Calculated properties

Compound  System  Functional  Remark  Result
gaseous InEtCl  name: chloro(ethyl)indium  binary-encounter-Bethe (BEB) theory on Hartree-Fock orbitals with an ωB97M-V threshold  this method missed its lab check  peak total electron-impact ionization cross section 13.0 Å²
gaseous Ir(OAc)2  name: bis(acetato)iridium  binary-encounter-Bethe (BEB) theory on G0W0 levels//ωB97X-D3(BJ)  not checked against measurements  peak total electron-impact ionization cross section 22.9 Å²; electron energy at the peak of the ionization cross section 82 eV
gaseous BCl2(PH3)  name: dichloro(phosphine)boron  binary-encounter-Bethe (BEB) theory on G0W0 levels//ωB97X-D3(BJ)  this method missed its lab check  peak total electron-impact ionization cross section 14.4 Å²
gaseous SiCl(OMe)3  name: chlorotrimethoxysilane  binary-encounter-Bethe (BEB) theory on Hartree-Fock orbitals with an ωB97M-V threshold  this method missed its lab check  peak total electron-impact ionization cross section 17.8 Å²
gaseous V(OH)  name: hydroxovanadium  binary-encounter-Bethe (BEB) theory on G0W0 levels//ωB97X-D3(BJ)  not checked against measurements  peak total electron-impact ionization cross section 7.22 Å²; electron energy at the peak of the ionization cross section 78 eV
gaseous CBr3  name: tribromomethyl radical  binary-encounter-Bethe (BEB) theory on Hartree-Fock orbitals with an ωB97M-V threshold  this method missed its lab check  peak total electron-impact ionization cross section 13.2 Å²
gaseous RhMe(CO)4  name: tetracarbonyl(methyl)rhodium  binary-encounter-Bethe (BEB) theory on G0W0 levels//ωB97X-D3(BJ)  not checked against measurements  peak total electron-impact ionization cross section 21.2 Å²; electron energy at the peak of the ionization cross section 86 eV
gaseous CuCl(CNMe)  name: chloro(methyl isocyanide)copper  binary-encounter-Bethe (BEB) theory on G0W0 levels//ωB97X-D3(BJ)  not checked against measurements  peak total electron-impact ionization cross section 13.2 Å²; electron energy at the peak of the ionization cross section 92 eV
gaseous TeOF  name: fluorooxotellurium  binary-encounter-Bethe (BEB) theory on G0W0 levels//ωB97X-D3(BJ)  this method missed its lab check  peak total electron-impact ionization cross section 7.10 Å²
gaseous TaO2F  name: fluorodioxotantalum  binary-encounter-Bethe (BEB) theory on G0W0 levels//ωB97X-D3(BJ)  not checked against measurements  peak total electron-impact ionization cross section 8.96 Å²; electron energy at the peak of the ionization cross section 94 eV
gaseous BHCl  name: chlorohydridoboron  binary-encounter-Bethe (BEB) theory on G0W0 levels//ωB97X-D3(BJ)  this method missed its lab check  peak total electron-impact ionization cross section 5.79 Å²
gaseous SbH2Et  name: ethyldihydridoantimony  binary-encounter-Bethe (BEB) theory on Hartree-Fock orbitals with an ωB97M-V threshold  this method missed its lab check  peak total electron-impact ionization cross section 11.1 Å²
gaseous HfCl(OEt)  name: chloro(ethoxo)hafnium  binary-encounter-Bethe (BEB) theory on G0W0 levels//ωB97X-D3(BJ)  not checked against measurements; the spin-orbit correction may lower a closed shell slightly too much  peak total electron-impact ionization cross section 16.4 Å²; electron energy at the peak of the ionization cross section 68 eV
gaseous Ni(dmamp)  name: (1-dimethylamino-2-methyl-2-propoxo)nickel  binary-encounter-Bethe (BEB) theory on G0W0 levels//ωB97X-D3(BJ)  not checked against measurements  peak total electron-impact ionization cross section 26.9 Å²; electron energy at the peak of the ionization cross section 82 eV
gaseous [LiCl]2  name: lithium chloride dimer  binary-encounter-Bethe (BEB) theory on G0W0 levels//ωB97X-D3(BJ)  this method missed its lab check  peak total electron-impact ionization cross section 10.7 Å²
gaseous Co(SiCl3)(CO)  name: carbonyl(trichlorosilyl)cobalt  binary-encounter-Bethe (BEB) theory on G0W0 levels//ωB97X-D3(BJ)  not checked against measurements  peak total electron-impact ionization cross section 20.3 Å²; electron energy at the peak of the ionization cross section 74 eV
gaseous AlCl2(OtBu)  name: (tert-butoxo)dichloroaluminium  binary-encounter-Bethe (BEB) theory on G0W0 levels//ωB97X-D3(BJ)  this method missed its lab check  peak total electron-impact ionization cross section 22.1 Å²